As2Se3 [P-3m1, #164] | HSE06+D3 | electron effective mass m* 0.14 m_e; vs observed: As2Se3 (phase not stated): electron mass 0.36 m_e
BaBiFMg [P4/nmm, #129] | r2SCAN+D3(BJ)-ATM | electron effective mass m* 0.34 m_e
Pb2SrTe3 [C2/m, #12] | DFT-HSE06 (remark: doubtful) | electron effective mass m* 0.17 m_e
Cl3FO6Te4 [P1, #1] | r2SCAN+D3(BJ) | electron effective mass m* 0.69 m_e
Cd2HgMg2S5 [Cm, #8] | DFT-r2SCAN | electron effective mass m* 0.21 m_e
BeMg3Po4 [P-43m, #215] | DFT-r2SCAN | electron effective mass m* 0.11 m_e
CdHgMg2Se4 [Cm, #8] | DFT-r2SCAN | electron effective mass m* 0.15 m_e
P8SiSn3Zn4 [C2, #5] | DFT-PBEsol | electron effective mass m* 0.31 m_e
ordered WS1.5Se0.5 [Cm, #8], isolated sheet, 1L | r2SCAN+rVV10 | electron effective mass m* 0.36 m_e
Br6Li2RbSb [R-3, #148] | DFT-PBEsol | electron effective mass m* 0.72 m_e
AuGaS2 [R-3m, #166] | optPBE-vdW | electron effective mass m* 0.26 m_e
Mg5O6Sr [C2/m, #12] | vdW-DF-cx | electron effective mass m* 0.32 m_e
Al3GaN7Y3 [Cm, #8] | DFT-r2SCAN | electron effective mass m* 0.31 m_e
As3B2In2P [Cm, #8] | HSE12s | electron effective mass m* 0.25 m_e
Ca2MgTe3 [Immm, #71] | DFT-PBEsol (remark: doubtful) | electron effective mass m* 0.36 m_e
BiSbSeTe2 [Cm, #8] | DFT (LDA) | electron effective mass m* 0.15 m_e
Cd4MgS3Te2 [I-4m2, #119] | WC | electron effective mass m* 0.11 m_e
YSiTe3 [P-31m], sheet, 2 layers | HISS | electron effective mass m* 0.32 m_e
Ag2GeTe3 [Cmc21, #36] | r2SCAN+D3(BJ)-ATM | electron effective mass m* 0.06 m_e
Y2LuScO6 [P-6m2] | DFT-r2SCAN | electron effective mass m* 0.93 m_e
AsSe2 [C2/m, #12], isolated sheet, 1L | rVV10 | electron effective mass m* 0.34 m_e
AuRbS2 [P4/mbm, #127] | DFT-r2SCAN | electron effective mass m* 0.66 m_e
CdCsCuS2 [Cmme, #67] | DFT-r2SCAN | electron effective mass m* 0.39 m_e
O4SiTi [P-421m, #113] | r2SCAN+D3(BJ)-ATM | electron effective mass m* 2.28 m_e
Br4CrLi [P2/m, #10], isolated sheet, layer count 2 | HISS | electron effective mass m* 0.96 m_e
MgPbSSe [P-6m2, #187] | DFT-r2SCAN (remark: doubtful) | electron effective mass m* 0.68 m_e
CsKLi2Se4Ti [P2, #3] | LMBJ (remark: doubtful) | electron effective mass m* 2.26 m_e
Cs2BaI4 [C2/m] | TASK | electron effective mass m* 0.74 m_e
PtS6SnTi [R3, #146], isolated sheet, layer count 3 | HSEsol | electron effective mass m* 0.95 m_e
Al2O6Sr3 [I4/mmm, #139] | DFT-PBEsol | electron effective mass m* 0.55 m_e
Ag2GeMgSe4 [C2, #5] | DFT-PBEsol | electron effective mass m* 0.07 m_e
F4HNa5 [C2/m, #12] | DFT-r2SCAN | electron effective mass m* 0.71 m_e